Task: estimate the DFT-PBE result for Li₄B₂O₅ (space group C2/c).
Answer: formation energy -2.29 eV atom⁻¹

Task: estimate the MACE-MPA-0 (machine-learned potential) result for a nanosheet of HfZr₂TaS₈ (space group P2) (1L) (remark: doubtful: it includes the strain energy of another functional's geometry).
Answer: formation energy -1.40 eV atom⁻¹

Task: estimate the LAK result for Sc2NbVAl4Sb4 (space group C222) (remark: doubtful: it includes the strain energy of another functional's geometry).
Answer: formation energy -0.14 eV atom⁻¹

Q: What does PET-OMat-S (machine-learned potential) give for Ge₂Bi₂S₅ (space group Cm)?
A: The formation energy is -0.26 eV atom⁻¹.

Task: estimate the DFT-PBEsol result for Ba₄BiAsSb₂O₁₂ (space group I4/mmm).
Answer: formation energy -2.10 eV atom⁻¹

Q: What does DFT-PBE give for CsW2O6 (space group Fd-3m) (remark: doubtful: it includes the strain energy of another functional's geometry)?
A: The formation energy is -2.24 eV atom⁻¹.

Q: What does PET-OMat-S (machine-learned potential) give for InGaAlAs₃ (space group P3m1)?
A: The formation energy is -0.32 eV atom⁻¹.

Task: estimate the MACE-MPA-0 (machine-learned potential) result for ordered Hf₀.₂₅Zr₀.₅Ti₀.₂₅Si (space group Pm).
Answer: formation energy -0.86 eV atom⁻¹

Q: What does PET-MAD-S 1.6 (machine-learned potential) give for Pd₃PtGe₂Si₂ (space group Pm)?
A: The formation energy is -0.49 eV atom⁻¹.

Q: What does DFT-PBEsol give for ordered ZrSi₀.₅Ge₀.₅ (space group P2₁/m) (remark: doubtful: it includes the strain energy of another functional's geometry)?
A: The formation energy is -0.96 eV atom⁻¹.

Q: What does DFT-PBE give for VRuCoNiSi₈ (space group Cm)?
A: The formation energy is -0.29 eV atom⁻¹.

Q: What does DFT (LDA) give for a nanosheet of Bi₅SbTe₈Se (remark: doubtful: it includes the strain energy of another functional's geometry)?
A: The formation energy is -0.13 eV atom⁻¹.

Task: estimate the r2SCAN+rVV10 result for MoSSe (space group Cm).
Answer: formation energy -0.91 eV atom⁻¹

Q: What does PET-MAD-S 1.6 (machine-learned potential) give for ordered Zr₀.₈Ti₀.₂C (space group C2/m)?
A: The formation energy is -1.01 eV atom⁻¹.

Q: What does MACE-MPA-0 (machine-learned potential) give for RbK2TaO8 (space group I-4)?
A: The formation energy is -1.61 eV atom⁻¹.

Task: estimate the rSCAN result for Ti3Ge2Si4 (space group C222) (remark: doubtful: it includes the strain energy of another functional's geometry).
Answer: formation energy -0.45 eV atom⁻¹

Q: What does DFT (LDA) give for Pt2Mo-type VNi₂?
A: The formation energy is -0.28 eV atom⁻¹.

Task: estimate the r2SCAN+D3(BJ) result for chalcopyrite MgSiAs2 (space group I-42d) (remark: doubtful: it includes the strain energy of another functional's geometry).
Answer: formation energy -0.41 eV atom⁻¹

Q: What does PET-OMat-S (machine-learned potential) give for Pd5PtGe3 (space group Amm2)?
A: The formation energy is -0.52 eV atom⁻¹.

Q: What does MACE-MPA-0 (machine-learned potential) give for Ca2ZnBN3 (space group I4/mmm)?
A: The formation energy is -0.74 eV atom⁻¹.

Task: estimate the DFT (LDA) result for a nanosheet of 4H-tin disulfide (space group P6₃mc) (1L) (remark: doubtful: it includes the strain energy of another functional's geometry).
Answer: formation energy -0.47 eV atom⁻¹

Task: estimate the DFT-PBE result for PbSn₄Se₅ (space group I4/mmm) (remark: doubtful: it includes the strain energy of another functional's geometry).
Answer: formation energy -0.43 eV atom⁻¹

Task: estimate the DFT (LDA) result for Sc2InGaO6 (space group R3) (remark: doubtful: it includes the strain energy of another functional's geometry).
Answer: formation energy -2.93 eV atom⁻¹

Task: estimate the PET-OMat-S (machine-learned potential) result for ordered Hf₀.₅Ti₀.₅GeSi (space group F222).
Answer: formation energy -0.43 eV atom⁻¹

Q: What does r2SCAN+D3(BJ) give for In6SbAs2P3 (space group P31m)?
A: The formation energy is -0.31 eV atom⁻¹.

Q: What does PET-OMat-S (machine-learned potential) give for Pt2Ni2SiGe3 (space group I4mm)?
A: The formation energy is -0.30 eV atom⁻¹.

Task: estimate the SevenNet-l3i5 (machine-learned potential) result for nickel disilicide (NiSi₂) (space group P-3m1).
Answer: formation energy -0.14 eV atom⁻¹
In experiments on NiSi2 (Fm-3m), the formation enthalpy is -94.2 kJ/mol, or -0.325 eV/atom (298 K).

Q: What does DFT-PBEsol give for Si2N2O (space group Cmc21) (remark: doubtful: it includes the strain energy of another functional's geometry)?
A: The formation energy is -1.77 eV atom⁻¹.
Experiment gives Si2N2O (Cmc21) a formation enthalpy of -887.5 kJ/mol, or -1.84 eV/atom (sinoite, 298.15 K).

Task: estimate the DFT-r2SCAN result for LaRu₂P₂ (space group I4/mmm) (remark: doubtful: it includes the strain energy of another functional's geometry).
Answer: formation energy -1.15 eV atom⁻¹

Q: What does PET-OMat-S+D3(BJ) (machine-learned potential) give for ordered ZnS₀.₅Se₀.₅ (space group R3m)?
A: The formation energy is -0.75 eV atom⁻¹.

Q: What does BLYP give for SnGeO4 (space group Pmmm)?
A: The formation energy is -1.42 eV atom⁻¹.

Task: estimate the DFT-PBE result for GeC₇ (space group P-43m).
Answer: formation energy 0.70 eV atom⁻¹